Simulation summary

r²SCAN+rVV10 run on hydrogen-covered silicon (001)-2×1 surface containing rebonded SB steps, reaction H* + H* → H2(g) (recombinative desorption) at the two atoms of the upper terrace's last dimer (Si-H and Ge-H), 4.73 nm² cell finished: H-H distance at the transition state (a bond that the reaction forms) = 0.97 Å, Si-H distance at the transition state (a bond that the reaction breaks) = 1.68 Å, Ge-H distance at the transition state (a bond that the reaction breaks) = 2.12 Å, lower bound on the transition state's imaginary frequency = 756 cm-1